DFT results

PBEsol+U run on trigonal RbNiO6I (space group No. 149), at 3 GPa finished: effective mass of electrons = 2.59 m_e
WC run on tetragonal Mg2SiTe4 (space group No. 121) finished: effective mass of electrons = 0.70 m_e
DFT (LDA) run on orthorhombic AlAsO4 (space group No. 20), -2% biaxial strain in the (001) plane finished: effective mass of electrons = 0.60 m_e
DFT (LDA) run on monoclinic BaSCl (space group No. 12) finished: effective mass of electrons = 1.04 m_e
DFT (LDA) run on trigonal BaRhO6I (space group No. 149), at 15 GPa finished: effective mass of electrons = 1.13 m_e
rVV10 run on triclinic C10H8Br2I2N2Pd (space group No. 2) (remark: doubtful) finished: effective mass of electrons = 2.80 m_e
DFT (r2SCAN) run on trigonal Fr2KI3 (space group No. 164), P3m1 order with 33% unlike pairs finished: effective mass of electrons = 0.34 m_e
r2SCAN+D3(BJ) run on monoclinic Al2SeSCl2 (space group No. 6), +1.2% uniaxial strain along [010] (remark: doubtful) finished: effective mass of electrons = 0.41 m_e
DFT (r2SCAN) run on rhombohedral Ca3Bi2 (space group No. 167), on the lattice of Sr3Bi2 finished: effective mass of electrons = 0.13 m_e
BEEF-vdW run on trigonal Hf4SnS3Se7 (space group No. 156) (remark: doubtful: the gap is so narrow that the bands may be inverted) finished: effective mass of electrons = 0.51 m_e
DFT (PBEsol) run on orthorhombic Pb3CdSSe3 (space group No. 44) (remark: doubtful) finished: effective mass of electrons = 0.17 m_e
mBJ run on monoclinic CaSi2O5 finished: effective mass of electrons = 0.52 m_e
r2SCAN+rVV10 run on cubic perovskite PbSnO3 finished: effective mass of electrons = 0.26 m_e
DFT (PBEsol) run on HfSn2SiO8 (space group Pmm2) finished: effective mass of electrons = 0.29 m_e
r2SCAN+rVV10+SOC run on monoclinic C2H7NS (space group No. 9) finished: effective mass of electrons = 1.21 m_e
r2SCAN+rVV10 run on rhombohedral In4Al3N7 (space group No. 160), on the lattice of Sc4Al3N7 finished: effective mass of electrons = 0.24 m_e
PBEsol+SOC run on cubic NaAg3TiTe4 (space group No. 215) finished: effective mass of electrons = 1.54 m_e
rVV10 run on monoclinic C14H10Br2 (space group No. 14), at 1 GPa (remark: doubtful) finished: effective mass of electrons = 2.49 m_e
DFT (r2SCAN) run on delafossite YCuO2 (space group No. 166), +2% biaxial strain in the (0001) plane finished: effective mass of electrons = 0.69 m_e
DFT (r2SCAN) run on rhombohedral B7PAs2Sb4 (space group No. 160) finished: effective mass of electrons = 0.33 m_e
AM05 run on triclinic C38H40Cl6N6O2S2 (space group No. 2), at 0.5 GPa (remark: doubtful) finished: effective mass of electrons = 1.04 m_e
DFT (PBEsol) run on monoclinic BeCdHgS3 (space group No. 8) finished: effective mass of electrons = 0.15 m_e
DFT (PBEsol) run on orthorhombic BeZn2SeTe2 (space group No. 44) finished: effective mass of electrons = 0.40 m_e
vdW-DF-C09 run on rhombohedral Mg3HgZnSe5 (space group No. 160) finished: effective mass of electrons = 0.11 m_e
DFT (PBEsol) run on Cu6SnMoS8 (space group F-43m), at 6 GPa finished: effective mass of electrons = 0.18 m_e
DFT (PBEsol) run on monoclinic La2YIn3S6 (space group No. 12) finished: effective mass of electrons = 0.74 m_e
DFT (r2SCAN) run on trigonal Sr3Y2MoO9 (space group No. 164) finished: effective mass of electrons = 0.90 m_e
DFT (LDA) run on cubic Li2PtBr6 (space group No. 225) finished: effective mass of electrons = 0.31 m_e
DFT (LDA) run on Sr2ScAuO6 (space group Fm-3m), at 9 GPa (remark: doubtful) finished: effective mass of electrons = 0.51 m_e
DFT (r2SCAN) run on triclinic CuMnO2 (space group No. 2), +2% biaxial strain in the (001) plane finished: effective mass of electrons = 1.06 m_e
hybrid DFT (HSE06) run on tetragonal BaSrYSbO6 (space group No. 82) finished: effective mass of electrons = 0.40 m_e
WC run on monoclinic In2TiF6 (space group No. 12) finished: effective mass of electrons = 1.25 m_e